First-principles data

zirconium gold carbide Zr₂AuC (space group P6₃/mmc) by r2SCAN meta-GGA => net magnetic moment μ 0.0 Bohr magnetons per atom
calcium metavanadate (space group C2/m) by r2SCAN+U => net magnetic moment μ 0.0 Bohr magnetons per atom
NiPd₂ intermetallic (space group C222₁) by r2SCAN meta-GGA => net magnetic moment μ 0.5 Bohr magnetons per atom
RbPb12MoS14 (space group R-3) by r2SCAN+rVV10 (remark: the magnetic order is undecided) => net magnetic moment μ 0.1 Bohr magnetons per atom
Ti₈MoC₆Sb₂ (space group Pc) by r2SCAN meta-GGA => net magnetic moment μ 0.0 Bohr magnetons per atom
magnesium cadmium tin telluride Mg₂₆Cd₉SnTe₃₆ (space group P4̄m2) by HSEsol => net magnetic moment μ 0.0 Bohr magnetons per atom
BaB2Se6 (space group Cmce) by r2SCAN+rVV10 => net magnetic moment μ 0.0 Bohr magnetons per atom
silver rhodium telluride AgRhTe₄ (space group Cmcm) by r2SCAN+rVV10 => net magnetic moment μ 0.0 Bohr magnetons per atom
AgAsO₃ (space group Pnn2) by r2SCAN meta-GGA => net magnetic moment μ 0.0 Bohr magnetons per atom
hafnium palladium telluride Hf₇Pd₃₅Te₁₂ (space group I4/mmm) by r2SCAN meta-GGA => net magnetic moment μ 0.0 Bohr magnetons per atom
Si₄B₂O₁₁ (space group P1̄) by r2SCAN+rVV10 => net magnetic moment μ 0.0 Bohr magnetons per atom
PbSc₃Ti₄NbO₁₆ (space group P1̄) by r2SCAN meta-GGA => net magnetic moment μ 0.0 Bohr magnetons per atom
sodium silicide (space group C2/c) by r2SCAN meta-GGA => net magnetic moment μ 0.0 Bohr magnetons per atom
rubidium lead bromide Rb₂PbBr₄ (space group Pbam) by r2SCAN+rVV10 => net magnetic moment μ 0.0 Bohr magnetons per atom
Li₂CaPr₂B₃ON₃Te₄ (space group C2) by r2SCAN+rVV10 (remark: 4f moments left out) => net magnetic moment μ 0.0 Bohr magnetons per atom
Hf₄Ta₂PbB₈Bi (space group Imm2) by r2SCAN meta-GGA => net magnetic moment μ 0.0 Bohr magnetons per atom
zirconium thallium carbide Zr₅Tl₄C₄ (space group P3̄m1) by r2SCAN meta-GGA => net magnetic moment μ 0.0 Bohr magnetons per atom
W2SeS3 (space group P63/mmc) by r2SCAN meta-GGA => net magnetic moment μ 0.0 Bohr magnetons per atom
germanium monosulfide (space group P6₃mc) by HSE06+D3 => net magnetic moment μ 0.0 Bohr magnetons per atom
CuMg2AlTe4 (space group I-4) by r2SCAN meta-GGA => net magnetic moment μ 0.0 Bohr magnetons per atom
EuHfS3 (space group Pnma) by r2SCAN meta-GGA => net magnetic moment μ 0.0 Bohr magnetons per atom
BaLaYSnOS (space group P4/nmm) by r2SCAN+rVV10 => net magnetic moment μ 0.0 Bohr magnetons per atom
Nb3WS8 (space group Pm) by r2SCAN+rVV10 (remark: the magnetic order is undecided) => net magnetic moment μ 0.0 Bohr magnetons per atom
Ba2Sc2O5 (space group P4/mmm) by GGA-PBEsol => net magnetic moment μ 0.0 Bohr magnetons per atom